Simulation summary

LDA (VWN) predicts that Cs3SbBr6 (space group Fm-3m) has a theoretical E_g^dir of 2.730 eV. rev-vdW-DF2 gives NS2 (space group P42nm) a volume of 19.2 Å3/atom. GW (G0W0 from HSE06) predicts that In2Ga3Al3As8 (space group P3m1) has a theoretical band gap E_g of 1.52 eV. rev-vdW-DF2 gives TaSn2S2Se4 (space group C2/m) a D(E) averaged from about 0.2 eV below to about 0.2 eV above E_F of 0.244 states/eV per atom. DFT-r2SCAN gives ordered Mg0.25Zn0.75CN2 (space group R-3m) a length of lattice vector a of 6.485 Å, a lattice constant c of 14.04 Å, a density ρ of 3.706 g/cm^3 and an average nearest-neighbor distance ⟨d_NN⟩ of 1.463 Å. DFT-r2SCAN predicts that Hg5PbS4Se2 (space group P3m1) (remark: doubtful) has a ΔH_f of -0.23 eV per atom. DFT-r2SCAN predicts that Heusler Co2FeGe (-1% (001) biaxial strain) has a volume of 11.5 Å3/atom. WC gives FeGaAl (space group Pmmm) a net spin moment of 0.00 Bohr magnetons per atom. r2SCAN+SOC predicts that Al6Nb (space group C2/m) ([001] axis strained uniaxially by +0.8%) has a D(E) averaged from about 0.2 eV below to about 0.2 eV above E_F of 0.453 states/eV per atom. DFT-HSE06 gives I3Mn (space group P63/mcm) a net spin moment of 1.00 Bohr magnetons per atom. SevenNet-l3i5 (machine-learned potential) predicts that Zr3PO (space group R-3) (R-3 order with 62% unlike pairs) has a ΔE relative to the R-3 ordered structure (25% unlike pairs) of 65.61 meV atom⁻¹. PET-MAD-S 1.6 (machine-learned potential) predicts that ordered MgS0.2Se0.2Te0.6 (space group R3m) has an elastic modulus C44 of 12.85 GPa, a ν (Hill average) of 0.333, a polycrystalline longitudinal elastic wave velocity v_l of 4.216 km/s, a polycrystalline shear wave velocity of 2.108 km/s and an elastic Debye temperature θ_D of 227.2 K. DFT-PBEsol predicts that FePtPd2 (space group P3m1) (spins up-up-down-down) has a net spin moment of 0.00 Bohr magnetons per atom. DFT-r2SCAN predicts that CsAuS2O8 (space group P-1) has a theoretical band gap E_g of 2.16 eV. AM05 predicts that CuPdTi4 (space group P4/mmm) (remark: doubtful: it includes the strain energy of another functional's geometry) has a ΔH_f of -0.28 eV per atom. DFT-HSE06 predicts that cubic SrVO3 (space group Pm-3m) has a D(E) averaged from about 0.2 eV below to about 0.2 eV above E_F of 0.243 states/eV per atom.